At the HSE06 level, a H interstitial defect in bismuth niobate in P-1, No. 2 shows a (+/0) defect level above the top of the valence band of 3.11 eV, a (+/0) defect level below the bottom of the conduction band of 0.73 eV, a (0/-) defect level above the top of the valence band of 3.49 eV and a (0/-) defect level below the bottom of the conduction band of 0.35 eV.

According to HSE06, a La substitutional on Ba in barium hexafluorostannate in R-3, No. 148 has a (+/-) defect level above the top of the valence band of 6.37 eV and a (+/-) defect level below the bottom of the conduction band of 1.48 eV.

According to r2SCAN with HSE06 band edges, a Si substitutional on N in yttrium carbodiimide in R-3c, No. 167 (remark: further charges may be stable) has a (3+/+) defect level above the top of the valence band of 2.00 eV, a (3+/+) defect level below the bottom of the conduction band of 3.23 eV, a (0/-) defect level above the top of the valence band of 3.17 eV and a (0/-) defect level below the bottom of the conduction band of 2.06 eV.

According to r2SCAN+rVV10 with HSE06 band edges, a La vacancy defect in Bi3Mg3La in R-3, No. 148 has a (0/-) defect level above the top of the valence band of 0.01 eV, a (0/-) defect level below the bottom of the conduction band of 1.03 eV, a (-/2-) defect level above the top of the valence band of 0.05 eV, a (-/2-) defect level below the bottom of the conduction band of 1.00 eV, a (2-/3-) defect level above the top of the valence band of 0.11 eV and a (2-/3-) defect level below the bottom of the conduction band of 0.93 eV.

At the r2SCAN with HSE06 band edges level, a Si substitutional on P in Al2Ca5P6 in Pbam, No. 55 (site 4h at 0.01 0.41 0.5) shows a (+/0) defect level above the top of the valence band of 0.20 eV, a (+/0) defect level below the bottom of the conduction band of 0.99 eV, a (0/-) defect level above the top of the valence band of 0.69 eV and a (0/-) defect level below the bottom of the conduction band of 0.51 eV.

According to r2SCAN with HSE06 band edges, a N substitutional on O in CuLiCO3 in P21/c, No. 14 (site 4e at 0.14 -0.0 0.32) (remark: further charges may be stable) has a (0/-) defect level above the top of the valence band of 1.45 eV and a (0/-) defect level below the bottom of the conduction band of 2.11 eV.

At the DD-RSH-CAM level, Sb vacancy in InSbSe in Pm (site 1a at 0.2 0 0.39) shows a (+/0) defect level above the top of the valence band of 0.16 eV, a (+/0) defect level below the bottom of the conduction band of 1.44 eV, a (0/-) defect level above the top of the valence band of 0.77 eV and a (0/-) defect level below the bottom of the conduction band of 0.83 eV.

According to DD-RSH-CAM, the O self-interstitial in Pb2B2O5 in P1, No. 1 has a (0/-) defect level above the top of the valence band of 2.38 eV, a (0/-) defect level below the bottom of the conduction band of 2.33 eV, a (-/2-) defect level above the top of the valence band of 2.58 eV and a (-/2-) defect level below the bottom of the conduction band of 2.13 eV.